Computed values

Formula & Symmetry & Case & Method & Remark & Result \\
\hline
(2×1) reconstruction of clean Si(001) & - & reaction Ge2H6(g) → Ge2H5* + H* (dissociative adsorption) at facing atoms of two dimer rows (bare Si and bare Si), lateral cell size 2.36 nm² & HSE06-D3(BJ)//r²SCAN+rVV10 & not checked against measurements & adsorption energy before reaction (negative if bound) -0.91 eV \\
perovskite cell of 8 CaTiO$_{3}$ units with co-substitution of 4 Ca by La and 4 Ti by Sc & - & single stress-free SQS, space group P1, pseudocubic axes a ≤ b ≤ c, single-domain response at 0 K and constant strain & DFT (LDA) & the same calculation in r2SCAN+rVV10 missed its lab check; the perovskite cell's tilts and polarity may come from its cation order; the cell is polar, so this may be a frozen ferroelectric's response; r2SCAN+rVV10 overestimates undoped CaTiO3's permittivity & permittivity between fields of ±1 MV/cm (along c) 76.2; polarization induced by 1 MV/cm (along c, in the stiffer sense) 5.72 μC/cm²; energy density stored at 1 MV/cm (along c, in the stiffer sense) 2.41 J/cm³; polarization induced by 1 MV/cm (along c, in the softer sense) 7.60 μC/cm²; energy density stored at 1 MV/cm (along c, in the softer sense) 2.82 J/cm³ \\
Mo(C6H6)2 adsorbed on bare Ru(0001) & - & coverage 0.99 per nm², intact & r²SCAN+rVV10 & this method missed its lab check; partly dissociated, with a bond stretched by over 18%; at best metastable, as a reacted form is lower in r2SCAN+rVV10 & adsorption energy (negative if bound) -3.73 eV \\
gas-phase protonolysis of (MeCp)Rh(chd) by PH$_{3}$, giving Rh(PH$_{2}$)(chd) and MeCpH & - & MeCpH: 1-methylcyclopentadiene, chd: 1,3-cyclohexadiene & ωB97X-D3(BJ) & - & Rh-C distance (reacting bond in the first reactant) 2.20 Å; Rh-C Mayer bond order (reacting bond in the first reactant) 1.85; Hirshfeld charge on the Rh in the first reactant 0.33 e; H-P distance (reacting bond in the second reactant) 1.42 Å; H-P Mayer bond order (reacting bond in the second reactant) 0.98 \\
zinc-blende gallium arsenide & F$\bar{4}$3m & $\mathrm{Ru_{i}}$ center, total magnetization (μB): 0 for q = +2, 1 for q = +1 & DD-r²SCAN & such values missed their lab check & vertical emission energy if radiative (electron capture at charge +2) 0.96 eV; vertical photoionization energy (electron release from charge +1) 1.32 eV; vertical photoionization energy (hole release from charge +2) 0.39 eV \\
bare rhodium (111) substrate & - & loss peak (mostly the symmetric C-H stretch of CH3 bonded to O) in the infrared difference spectrum (after less before, reacting groups only, field normal to the surface, 20 cm-1 line width) of the step OMe* → O* + CH3* (earlier: OMe is adsorbed alone), A$_{cell}$ = 1.0 nm² & r²SCAN+rVV10 & not checked against measurements; the product may have lower forms & infrared intensity lost (per cell, as that of one line of the same height) 21 km/mol \\
a shorted capacitor of polar (Pca21) HfO2 (111) between Ru(0001) electrodes & - & 6 cation planes thick, hcp Ru strained to fit the film, abrupt single-domain model, polarization counted from cubic fluorite, with 1 O removed for each outermost cation at its top interface, polarized away from the top interface & PBEsol with a finer k-mesh on r²SCAN+rVV10 geometries & the same calculation in HSE06 missed its lab check & electron barrier (interface that the polarization points away from) 1.63 eV; electron barrier (interface that the polarization points toward) 1.99 eV; hole barrier (interface that the polarization points away from) 2.75 eV; hole barrier (interface that the polarization points toward) 2.38 eV \\
Ta(NMe2)5 adsorbed on α-cristobalite SiO2(101) with 4.9 F per nm² & - & associative (non-dissociative) adsorption at 0.61 nm⁻² & r²SCAN+rVV10 & not checked against measurements & adsorption energy (negative if bound) -0.69 eV \\
F/H-terminated GaN(10$\bar{1}$0) (one F per surface Ga, one H per surface N) & - & etch step *NH + HI(g) → I (on 1 Ga) + *NH-H (HI splitting its H-I bond), 0.99 nm² slab model & RPBE//r²SCAN+rVV10 & not checked against measurements & adsorption energy before reaction (negative if bound) 0.03 eV; reaction energy (from the separated reactants to the product) 1.70 eV \\
diamond (carbon) & - & $\mathrm{As_{C}}$–$\mathrm{Mg_{C}}$ center, charge 0, spin 1/2, about C3v symmetry, nucleus: Mg with 9 C at 1.82 to 2.19 Å and 1 As at 2.19 Å, part of the defect, 2.19 Å from the atom with the most spin & DFT-HSE06 & - & quadrupole coupling eQVzz/h of ²⁵Mg 19.8 MHz; field-gradient asymmetry η 0.00; net spin on the atom (in its Voronoi cell) 0.045 electrons; net s spin on the atom (in its PAW sphere) 0.015 electrons; net p spin on the atom (in its PAW sphere) -0.001 electrons; net d spin on the atom (in its PAW sphere) 0.022 electrons \\
rutile GeO2 & P42/mnm & Hg on Ge's site, charge +1, spin 1/2, about D2h symmetry, nucleus: Hg with 6 O at 2.00 to 2.08 Å, part of the defect and with the most spin & r²SCAN on HSE06 geometries & the isotropic part lacks core polarization & isotropic ¹⁹⁹Hg hyperfine coupling a -722 MHz; axial ¹⁹⁹Hg hyperfine coupling b (A∥ = a + 2b) 136 MHz \\
rhombohedral LAO & - & $\mathrm{Hf_{Al}}$–$\mathrm{N_{O}}$ center, charge state 0, C1 symmetry & PBEsol at r²SCAN's lattice & the structure changed as it relaxed & bond length N-Al (at the defect) 1.865 Å \\
phosphorus-doped CdTe (F-43m) with a dopant concentration of 9.0×10²⁰ atoms/cm³ (6.25% of the tellurium replaced) & - & neutral dopants in a periodic supercell, lattice constants fixed at the undoped r2SCAN+rVV10 values, without SOC & DFT-r2SCAN & the same calculation in HSE06 missed its lab check & computed change in the band gap on doping (between the host-like band edges) -0.049 eV \\
YAl3N4 & Cm & Nb on Al's site, an ordered alloy, on the 2a site with 4 N neighbours at a mean 1.95 Å & DFT-HSE06 & - & highest stable charge 2 e; lowest stable charge 0.00 e \\
wurtzite aluminum nitride & P6$_{3}$mc & $\mathrm{O_{N}}$ center, total magnetization (μB): 0 for q = +1, 1 for q = 0 & DD-r²SCAN + one-dimensional multiphonon theory with HSE06 coupling & one charge is never the lowest (negative U); from an extrapolated curve; near or past the s-wave limit, so it only shows fast capture; such values missed their lab check badly, and real capture can be far faster & direct multiphonon capture cross-section at 300 K (electron capture at charge +1) 5e-13 cm² \\
a shorted capacitor of tetragonal (P4mm) PbZr0.5Ti0.5O3 (001) between V(001) electrodes & - & 17 cation planes thick, ending in PbO, ordered alloy, bcc V strained to fit the film, single domain & r²SCAN+rVV10 & not checked against measurements; the electrode is strained by up to 5.3%; an interface reacted & out-of-plane electric field in the film (negative if it opposes the polarization) -1.1 MV/cm \\